Computed values

Q: What does RPBE ΔSCF on r²SCAN+rVV10 geometries give for a surface Al atom (bonded to 6 Ni and 2 Al, and to N of the adsorbate; 0.3 Å above the adsorbate-free surface's top heavy atom; one of 2 alike) beside intact adsorbed Al(NMe2)3 on bare, unpassivated (110) NiAl (adsorbate coverage of 1.08 per nm²) (remark: its lab check passed, but had no case like this)?
A: The ΔBE(Al 2p3/2) vs. the substrate peak is 0.28 eV.

Task: estimate the r²SCAN+rVV10 result for one Pd adatom on free-standing graphene with a H-saturated four-atom hole (one C and its three neighbours removed), one H per each of 6 edge atoms (at the top of the penetration barrier).
Answer: normal distance to the central plane of the 2D layer 0.76 angstrom, net atomic charge of Pd from Bader analysis 0.30 e, atomic moment of palladium by Hirshfeld analysis 0.00 μ_B, total magnetic moment 0 μ_B, distance of closest approach between Pd and C atoms 2.12 angstrom and sheet deformation energy 0.79 eV

Task: estimate the r²SCAN+rVV10 result for polar orthorhombic (Pca21) HfO2 with La on 3.12% of the cation sites, Al on 3.12% of the cation sites and compensating vacancies on 1.56% of the O sites (stress-free, one quasi-random Hf30LaAlO63 cell, uniform polarization reversal with the polar and spacer layers swapping roles) (remark: this method missed its lab check; another path to the same state is lower; real films switch at far lower fields).
Answer: E$_c$,int from the path's maximum slope, forward direction 13.4 MV/cm and backward intrinsic coercive field (maximum-slope estimate from the switching path) 13.9 MV/cm

Task: estimate the hybrid DFT (HSE06) result for an O vacancy with one H inside, in amorphous InZnO (cation ratio In:Zn = 1:2) (site-averaged (5 sites) with 2 In + 2 Zn in the surrounding shell) (remark: a learned potential made the glass; not checked against measurements).
Answer: H incorporation energy per atom in the vacancy, referenced to H$_2$ gas, charge +2 when empty and +1 when filled, Fermi level at the CBM (negative is favorable) -0.19 eV

Q: What does harmonic transition-state theory on optB88-vdW//rev-vdW-DF2 give for the reaction CH$_3$(a) → CH$_2$(a) + H(a) on PtSi(011), Si termination, b < a < c axis convention (remark: the same calculation in rev-vdW-DF2 missed its lab check on barriers)?
A: The log10 of the rate constant of the forward reaction in s⁻¹ at 200 °C is -7.2, the log10 of the rate constant of the forward reaction in s⁻¹ at 300 °C is -3.8, the log10 of the rate constant of the forward reaction in s⁻¹ at 400 °C is -1.4 and the 300 °C reverse rate constant per site at unit coverages, log10(k/s⁻¹) is 4.0.

Task: estimate the r²SCAN+rVV10 result for a full inhibitor layer of butyltrihydroxysilane (bound by Si(nBu)(OH)3 + OH* → SiC4H11O3* + H2O) on amorphous Al$_2$O$_3$ with 7.2 OH/nm² (1.11 nm² slab cell, inhibitor loading 3.6 molecules/nm²) (remark: this method missed its lab check on layers' densities and losses; one patch of a glass that a learned potential made; sensitive to the site; the slab has a lower form).
Answer: mean per-molecule reaction energy (ΔE) -1.10 eV and reaction energy for reinstating the most weakly bound molecule in the layer -1.22 eV

Task: estimate the transition-state theory on rev-vdW-DF2//r²SCAN+rVV10 result for the reaction Ru(PhEt)(Et-chd·H)* + H2 → RuH(PhEt)(Et-chd·H)* + H* (with that H on an atom that held the fragment) on Cu2O(100) with 5.6 bridging OH per nm² (a model of copper's native oxide), carrying the product of O-H* + Ru(PhEt)(Et-chd) → O-Ru(PhEt)(Et-chd·H)* (1.43 nm² supercell, gas pressure 10 Pa) (remark: not checked against measurements; a by-product's leaving isn't counted; a lower path may exist; a product has no bond to the surface, and might desorb; other bonds change too; with estimated vibrations).
Answer: log10 of the net rate per site in s⁻¹ at 150 °C, for this reaction in the absence of competing ones -8.8, log10 of the net rate per site in s⁻¹ at 250 °C, for this reaction in the absence of competing ones -6.4, log10 of the net rate per site in s⁻¹ at 350 °C, for this reaction in the absence of competing ones -4.7 and log10 of the net rate per site in s⁻¹ at 450 °C, for this reaction in the absence of competing ones -3.9

Q: What does rev-vdW-DF2 give for substitutional Ru on one Si site 4.1 Å below the Si-terminated NbSi$_2$(10$\bar{1}$2) surface (remark: this method missed its lab check on pure metals)?
A: The formation energy of substitutional Ru on the Si site (referenced to the elemental solids) is 1.87 eV.